First-principles data

With RPBE ΔSCF on r2SCAN+rVV10 geometries, we obtain for a surface Si atom (bonded to Si and 4 Ti, and to Si of the adsorbate; 0.2 Å above the adsorbate-free surface's top heavy atom) beside reacted SiMe3Cl (split into C3H9Si (on Si and Ti) and Cl (on Ti)) on bare C54-TiSi2(001) (coverage 0.64 per nm²) (remark: its lab check passed, but had no case like this; the thin slab distorts; the surface is metastable, as it has a lower form; other products may be lower) an E_B(Si 2p3/2) (E_F = 0, calibrated to one experimental line) of 99.25 eV and a Si 2p3/2 core-level shift with respect to the substrate line of 0.17 eV. Calculations on an H atom (of a hydroxyl; nearest O at 0.986 and 1.89 Å; its O has In at 2.17 Å (which has 5 O), In at 2.29 Å (6 O), In at 2.37 Å (6 O)) at interstitial H (charge +1; as a hydroxyl; nearest metals In at 2.5 Å, Ga at 2.7 Å, In at 2.7 Å, In at 2.8 Å and In at 3.1 Å) in amorphous In-Ga-Zn-O (In:Ga:Zn = 2:1:1) with LAK on r2SCAN geometries (remark: such values missed their lab check, which had only other elements; a learned potential made the glass) yield a C_Q(²H) of 0.231 MHz and an EFG asymmetry parameter η of 0.06. With r2SCAN+rVV10, we obtain for Br-substituted, OH-terminated amorphous Al2O3 (rearranged, 3.6 OH nm⁻² replaced) (1.11 nm² cell) (remark: a rebuilt layer, which a real surface needn't reach; one patch of a glass that a learned potential made) a mean atoms-in-molecules (AIM) charge by Bader partitioning for added Br with Al coordination number 1 of -0.80 e and a r(Br-Al), average bond length for added Br atoms bonded to 1 Al of 2.298 Å. Calculations on nitrogen at an interstitial site in diamond cubic Si [Fd-3m] (charge +1, C2v symmetry) with HSE06 at r2SCAN's lattice yield a length of the shortest N–Si bond at the defect center in a supercell of 64 lattice sites with single-k-point sampling of 1.690 Å. With PBE0-D3(BJ)//ωB97X-D3(BJ), we obtain for the gas-phase dissociative electron attachment e⁻ + ScMe2 → ScMe + CH3⁻ (remark: not checked against measurements) a reaction threshold energy from thermochemistry at 0 K of 2.72 eV. Calculations on the gas-phase reaction Nb(SiMe3)F4 → NbF4 + SiMe3 with PBE0-D3(BJ) yield a length of the Nb-Si bond to the dissociating ligand before dissociation of 2.654 Å, a total Wiberg-Mayer bond order to the leaving ligand of 0.82, an inverse compliance constant of the breaking bond of 124 N/m, a net Bader charge on the leaving group in the reactant of 0.19 e and an electronic dissociation energy to frozen fragments of 228 kJ mol⁻¹. With harmonic transition-state theory on rev-vdW-DF2, we obtain for the decomposition CH2CNH* → CH2CN* + H* over Ni-terminated δ-Ni2Si(100), indexed with b < a < c (remark: this method missed its lab check on barriers) a log10 of the forward rate constant in s⁻¹ at 200 °C of 3.5, a log10 of the forward rate constant in s⁻¹ at 300 °C of 5.4, a log10 of the forward rate constant in s⁻¹ at 400 °C of 6.7, a log10 k_b (s⁻¹ per site, unit coverages) at 300 °C of 4.1 and a log10 γ at 300 °C, γ = reaction probability per gas-surface collision of 0.0. With rev-vdW-DF2, we obtain for the Ir(C2H4)2(acac)/Ir(211) adsorption system (acac: acetylacetonate) (remark: this method missed its lab check) an adsorption energy E_ads (negative = bound) of -3.20 eV and an energy of formation from Ir(s), CH4(g), H2O(g) and H2(g) of 7.32 eV. With r2SCAN+rVV10, we obtain for the reaction Ru(tmm)(CO)3 → Ru(tmm)(CO)2* + CO (Ru(tmm)(CO)3 = tricarbonyl(trimethylenemethane)ruthenium) at a full inhibitor layer of acetic acid (bound by AcOH + NH2* → C2H3O2* + NH3; 4.3 per nm²), less one molecule per cell, on amorphous Si3N4 with 4.3 NH2 and 4.3 NH per 100 Å² of surface (1.16 nm² cell) (remark: not checked against measurements; its edge-sharing tetrahedra may be unusually reactive; one patch of a glass that a learned potential made; the slab has a lower form) a transition-state energy relative to the separated reactants of 1.01 eV, an E_TS − E_IS, with the adsorbed state as initial state (IS) of 1.71 eV, an inhibitor-induced shift in transition-state energy (inhibited minus uninhibited surface, each at its best site) of 0.10 eV, an E(adsorbed products) − E(separated reactants) of 0.58 eV and a ΔE, separated reactants → separated products of 0.76 eV. Calculations on a Cl atom (bonded to 3 Mo of the surface) of reacted SiH2Cl2 (split into ClH2Si (on O) and Cl (on Mo)) on (110) surface of molybdenum with a 2×1 superstructure of oxygen in threefold hollows at half-monolayer coverage (coverage 0.89 per nm²) with PBEsol ΔSCF on r2SCAN+rVV10 geometries (remark: not checked against measurements; other products may be lower) yield a Cl 2p3/2 core-electron binding energy shift (ΔCEBE) relative to Cl bound to Si in an isolated SiH2Cl2 molecule once the adsorbate-free substrate's work function is added of -2.13 eV. With PBEsol on r2SCAN geometries, we obtain for a single Ga interstitial in bond-switching amorphous SiO2 of ordinary density (charge +1, Fermi level at mid-gap, mean over cells' lowest sites) (remark: not checked against measurements; the glass is a bond-switching model) a solution energy with respect to elemental bulk Ga of 0.93 eV and a solution energy relative to a free Ga atom of -2.13 eV. Calculations on the reaction AlH3Cl(a) → AlH2Cl(a) + H(a) on Al-terminated γ-TiAl(110) with rev-vdW-DF2 (remark: this method missed its lab check; a bond is so stretched that an adsorbate may be little more than its pieces) yield an intrinsic activation energy of the surface step, from the adsorbed reactant of 0.13 eV.